First-principles data

formula; system; theory; remark; result
intact C-O bond near the SiO2/4H-SiC interface on the (1-100) face; 0.4 Å into the amorphous SiO2 from interface 1, total charge 0, reaction: C-O + HF → C-F + H-O; HSE; "one path at one site in one model; may include a change elsewhere in the stack; not checked against measurements"; "initial-state energy relative to the isolated neutral site and gas-phase HF 0.05 eV; ETS − E(site⁰) − E(HF, gas) 2.18 eV; final-state energy relative to the isolated neutral site and gas-phase HF 1.21 eV"
ordinary bond between two As atoms in the near-interface region of Al2O3 on (001)-oriented, As-terminated GaAs; 1.0 Å into the GaAs from interface 1, the upper As-terminated (001) face of GaAs against Al2O3, total charge 0, reaction: among the atoms of As-As + HF, a step that breaks As-H and forms As-H; r²SCAN; "one path at one site in one model; not checked against measurements"; "initial-state energy relative to the isolated neutral site and gas-phase HF -2.16 eV; final-state energy relative to the isolated neutral site and gas-phase HF -1.56 eV"